clean surface of HfO2 in the amorphous phase, C atom (bonded to 3 H and O) of intact adsorbed MeOH, coverage 0.84 per nm² | PBEsol ΔSCF on r²SCAN+rVV10 geometries (remark: not checked against measurements; one small patch, and a learned potential made the glass; at best metastable, as a reacted form is lower) | C 1s binding energy shift relative to C bonded to 3 H and O in gas-phase methanol: -0.43 eV
O/TiN(111) (1 ML in bulk-continuation N sites, 1/3 of the O present as OH), C atom (in C11H24HfN3, which has no bond to the surface; bonded to H, 2 C and Hf; one of 5 alike) of reacted HfCp(NMe2)3 (turned into C11H24HfN3 (with H from the slab, with no bond to the surface)), coverage 0.62 per nm² | PBEsol ΔSCF on r²SCAN+rVV10 geometries (remark: not checked against measurements; an idealized termination; other products may be lower; the hole is probably overscreened in this small cell; a charge-transfer final state, so the main line may lie higher) | core-level C 1s binding-energy shift (relative to C bonded to H, 2 C and Hf in gaseous HfCp(NMe2)3, after adding the adsorbate-free surface's work function): -0.57 eV
dried amorphous SiO2, with strained, exposed Si and 1.4 free OH per nm², C atom (bonded to 3 H and Hf) of intact adsorbed HfCp2Me2, coverage 0.69 per nm² | HSE06 ΔSCF on r²SCAN+rVV10 geometries (remark: not checked against measurements; one small patch, and a learned potential made the glass; the surface is metastable, as it has a lower form; partly dissociated, with a bond stretched by over 18%; at best metastable, as a reacted form is lower) | core-level C 1s binding-energy shift (relative to C bonded to 3 H and Hf in gaseous HfCp2Me2): 1.62 eV
SiO2/4H-SiC (polar faces, model 4), C atom (bonded to 3 Si at 1.88 to 1.91 Å and 1 P at 1.89 Å; bonded to the added P; 1.3 Å into the 4H-SiC from the interface at the Si face (0001) of 4H-SiC) at a C dangling bond (backed by three C, a C on a Si site of the top layer) with P in place of the C (charge 0; 0.6 Å into the 4H-SiC from the interface at the Si face (0001) of 4H-SiC) in a stack | r²SCAN ΔSCF on HSE06 geometries (remark: atoms' shifts narrowly missed their lab check; one small model of the interface) | EB(C 1s) − ⟨EB⟩(C 1s inside defect-free 4H-SiC): 0.42 eV
bare Pd(111) slab, C atom (bonded to O and Mo, and to 2 Pd of the surface) of intact adsorbed Mo(CO)6, coverage 0.95 per nm² | PBEsol ΔSCF on r²SCAN+rVV10 geometries (remark: not checked against measurements; at best metastable, as a reacted form is lower) | C 1s core-level shift (work function of the adsorbate-free surface added) with respect to C bound to O and Mo in gaseous molybdenum hexacarbonyl: -2.40 eV
bare Ta(110) slab, C atom (in C8H13Pt; bonded to H and 2 C, and to 3 Ta of the surface) of reacted Pt(MeCp)Me3 (split into C8H13Pt (on Ta) and CH3 (on Ta)), coverage 0.81 per nm² | r²SCAN ΔSCF on r²SCAN+rVV10 geometries (remark: not checked against measurements; other products may be lower) | core-level C 1s binding-energy shift (relative to C bonded to H, 2 C and Pt in gaseous Pt(MeCp)Me3, a mean over 2 such atoms, after adding the adsorbate-free surface's work function): -1.20 eV | initial-state part of the C 1s shift (relative to C bonded to H, 2 C and Pt in gaseous Pt(MeCp)Me3, a mean over 2 such atoms, after adding the adsorbate-free surface's work function): 1.33 eV | final-state (screening) part of the C 1s shift (relative to C bonded to H, 2 C and Pt in gaseous Pt(MeCp)Me3, a mean over 2 such atoms, after adding the adsorbate-free surface's work function): -2.53 eV
Ru(0001), with a full layer of H in fcc hollows, C atom (in a molecule with no bond to the surface; bonded to H and 2 C; one of 4 alike) of intact adsorbed benzotriazole, coverage 0.99 per nm² | RPBE ΔSCF on r²SCAN+rVV10 geometries (remark: not checked against measurements; a charge-transfer final state, so the main line may lie higher) | core-level C 1s binding-energy shift (relative to C bonded to H and 2 C in gaseous benzotriazole, a mean over 4 such atoms, after adding the adsorbate-free surface's work function): -1.49 eV
bare Rh(111) slab, C atom (bonded to H, 2 C and Zr; one of 5 alike) of intact adsorbed ZrCp(NMe2)3, coverage 1.01 per nm² | RPBE ΔSCF on r²SCAN+rVV10 geometries (remark: not checked against measurements; the hole is probably overscreened in this small cell; a charge-transfer final state, so the main line may lie higher) | core-level C 1s binding-energy shift (relative to C bonded to H, 2 C and Zr in gaseous ZrCp(NMe2)3, after adding the adsorbate-free surface's work function): 0.19 eV
clean (100) facet of the cubic polymorph of TaN (distorted structure), C atom (bonded to H and 2 C, and to Ta of the surface; C-C 1.39 to 1.52 Å, C-surface Ta 2.47 Å) of intact adsorbed Ru(EtCp)2, coverage 0.65 per nm² | PBEsol ΔSCF on r²SCAN+rVV10 geometries (remark: not checked against measurements; the thin slab distorts; the surface is metastable, as it has a lower form; a lower magnetic state wasn't used; partly dissociated, with a bond stretched by over 18%; the slab is probably too thin, so it may be 0.4 eV off; a bond of the surface opens) | C 1s core-level shift (CLS), vacuum-aligned by adding the adsorbate-free surface's work function, referenced to C bonded to H, 2 C and Ru in an isolated Ru(EtCp)2 molecule (heavy-neighbour distances 1.43, 1.43 and 2.18 Å): -2.34 eV
(0001) face of hexagonal-phase La2O3 after hydroxylation, with OH at an areal density of 10.0 nm⁻², C atom (in C4H10Al; bonded to 3 H and C; one of 2 alike) of the adsorbed product of the step O-H* + AlEt3 → O-AlEt2* + C2H6, coverage 0.83 per nm² | r²SCAN ΔSCF on r²SCAN+rVV10 geometries (remark: not checked against measurements; one of several forms of this termination; the surface is metastable, as it has a lower form; the product may have lower forms; a little less sure, as it converged slowly) | C 1s BE shift from gas-phase Et3Al (reference atom: C bonded to 3 H and C): -1.57 eV | core-hole screening (final-state) term of the C 1s shift relative to C bonded to 3 H and C in gaseous triethylaluminium: -0.96 eV
bare AlN(10-10), C atom (bonded to 2 H and 2 C; one of 2 alike) of intact adsorbed Ru(EtCp)2, coverage 0.59 per nm² | HSE06 ΔSCF on r²SCAN+rVV10 geometries (remark: not checked against measurements; partly dissociated, with a bond stretched by over 18%) | core-level C 1s binding-energy shift (relative to C bonded to 2 H and 2 C in gaseous Ru(EtCp)2): -0.19 eV
bare β-Ga2O3 (010) surface, C atom (bonded to 3 H and N; one of 8 alike) of intact adsorbed Hf(NMe2)4, coverage 0.73 per nm² | HSE06 ΔSCF on r²SCAN+rVV10 geometries (remark: not checked against measurements; the surface is metastable, as it has a lower form; partly dissociated, with a bond stretched by over 18%; a bond of the surface opens) | carbon 1s core-electron binding-energy shift relative to C bonded to 3 H and N in gaseous Hf(NMe2)4, averaged over 8 such atoms: 0.50 eV
hydroxylated (0001) surface of α-Al2O3 with a bridging OH density of 15.3 nm⁻², C atom (in C4H10AlO; bonded to 2 H, C and Al) of the adsorbed product of the step O-AlEt2* + H2O2 → O-AlEt(OEt)* + H2O (earlier: AlEt3 monomer binds at O-H and loses Et as C2H6), coverage 0.73 per nm² | HSE06 ΔSCF on r²SCAN+rVV10 geometries (remark: not checked against measurements; the product may have lower forms) | C 1s BE shift from C bound to 2 H, C and Al in gas-phase TEAl: -1.66 eV
bare Co(0001) slab, C atom (in C2H5; bonded to 3 H and C, and to Co of the surface) of the adsorbed product of the step ZnEt2 → ZnEt* + Et*, coverage 1.19 per nm² | r²SCAN ΔSCF on r²SCAN+rVV10 geometries (remark: not checked against measurements; the product may have lower forms) | ΔBE (C 1s, adsorbate-free surface WF added) vs. C bonded to 3 H and C in DEZn gas: -0.74 eV | initial-state part of the C 1s shift (relative to C bonded to 3 H and C in gaseous ZnEt2, after adding the adsorbate-free surface's work function): 2.03 eV | final-state (screening) part of the C 1s shift (relative to C bonded to 3 H and C in gaseous ZnEt2, after adding the adsorbate-free surface's work function): -2.77 eV
bare, unpassivated (111) Cu2O, C atom (in CH3; bonded to 3 H, and to O of the surface) of reacted GaMe3 (split into C2H6Ga (on O) and CH3O (with O from the slab, with no bond to the surface)), coverage 0.81 per nm² | HSE06 ΔSCF on r²SCAN+rVV10 geometries (remark: not checked against measurements; another termination may be more stable; the surface is metastable, as it has a lower form; includes a rearrangement of the slab; other products may be lower; less sure, as electrons probably drifted into a level that the hole pulls down) | ΔBE(C 1s) vs. C bonded to 3 H and Ga in GaMe3(g): 1.55 eV
Ir(111)-(2×2) with 0.25 ML of O in fcc sites, C atom (bonded to H, 2 C and Co; one of 5 alike) of intact adsorbed CoCp(CO)2, coverage 0.98 per nm² | PBEsol ΔSCF on r²SCAN+rVV10 geometries (remark: not checked against measurements; at best metastable, as a reacted form is lower; a bond of the surface opens) | core-level C 1s binding-energy shift (relative to C bonded to H, 2 C and Co in gaseous CoCp(CO)2, after adding the adsorbate-free surface's work function): -1.18 eV
bare W(110) slab, C atom (bonded to H and 2 C, and to W of the surface; one of 3 alike) of intact adsorbed aniline, coverage 0.88 per nm² | PBEsol ΔSCF on r²SCAN+rVV10 geometries (remark: not checked against measurements) | core-level C 1s binding-energy shift (relative to C bonded to H and 2 C in gaseous aniline, a mean over 3 such atoms, after adding the adsorbate-free surface's work function): -0.66 eV
bare Mo(110) slab, C atom (bonded to 3 H, and to 2 Mo of the surface) of intact adsorbed AlHMe2, coverage 0.89 per nm² | RPBE ΔSCF on r²SCAN+rVV10 geometries (remark: not checked against measurements; partly dissociated, with a bond stretched by over 18%; at best metastable, as a reacted form is lower) | core-level C 1s binding-energy shift (relative to C bonded to 3 H and Al in gaseous AlHMe2, after adding the adsorbate-free surface's work function): -1.09 eV
bare β-Si3N4 (10-10) surface, C atom (in a molecule with no bond to the surface; bonded to 3 H and Ga; C-Ga 1.88 Å) of intact adsorbed GaMe3, coverage 0.76 per nm² | HSE06 ΔSCF on r²SCAN+rVV10 geometries (remark: not checked against measurements; partly dissociated, with a bond stretched by over 18%; at best metastable, as a reacted form is lower; less sure, as electrons probably drifted into a level that the hole pulls down) | ΔBE(C 1s) vs. C bonded to 3 H and Ga in GaMe3(g): 0.97 eV
clean bixbyite In2O3(111) surface, C atom (bonded to H and 2 C; one of 3 alike) of intact adsorbed pyridine, coverage 0.56 per nm² | PBEsol ΔSCF on r²SCAN+rVV10 geometries (remark: not checked against measurements) | core-level C 1s binding-energy shift relative to C bonded to H and 2 C in gaseous pyridine, a mean over 3 such atoms: -0.09 eV
bare, unpassivated (10-10) GaN, C atom (in C5HF6O2; bonded to 3 F and C; C-F 1.34 to 1.35 Å, C-C 1.56 Å) of reacted hexafluoroacetylacetone (enol) (split into C5HF6O2 (on Ga and N) and H (on N)), coverage 1.01 per nm² | PBEsol ΔSCF on r²SCAN+rVV10 geometries (remark: not checked against measurements; other products may be lower) | C 1s binding energy shift relative to gas-phase Hhfac (C bonded to 3 F and C, at 1.32, 1.34, 1.35 and 1.54 Å from its heavy neighbors): -2.20 eV
bare anatase TiO2(101), C atom (bonded to H and 2 C, and to Ti of the surface) of intact adsorbed pyrrole, coverage 0.86 per nm² | PBEsol ΔSCF on r²SCAN+rVV10 geometries (remark: not checked against measurements) | core-level C 1s binding-energy shift (relative to C bonded to H and 2 C in gaseous pyrrole): -0.41 eV
pristine p(2×2)-reconstructed Si(100) with buckled dimers, C atom (in C5H7O; bonded to 3 H and C; one of 2 alike) of reacted acetylacetone (enol) (split into C5H7O (on Si) and OH (on Si)), coverage 0.85 per nm² | r²SCAN ΔSCF on r²SCAN+rVV10 geometries (remark: not checked against measurements; other products may be lower; less sure, as electrons probably drifted into a level that the hole pulls down) | C 1s binding energy shift referenced to gas-phase 2,4-pentanedione (C bonded to 3 H and C), mean over 2 such atoms: -0.88 eV | final-state (screening) part of the C 1s shift (relative to C bonded to 3 H and C in gaseous Hacac, a mean over 2 such atoms): -2.07 eV
bare, unpassivated (110) GaAs, C atom (bonded to 3 H and Si; one of 2 alike) of intact adsorbed SiMe2(NMe2)2, coverage 0.74 per nm² | r²SCAN ΔSCF on r²SCAN+rVV10 geometries (remark: not checked against measurements) | C 1s core-level shift with respect to C bound to 3 H and Si in gaseous bis(dimethylamino)dimethylsilane: 0.00 eV | ΔBE_initial(C 1s) vs. C bonded to 3 H and Si in SiMe2(NMe2)2(g): 1.30 eV | final-state contribution to the C 1s binding-energy shift relative to C bonded to 3 H and Si in gas-phase SiMe2(NMe2)2: -1.30 eV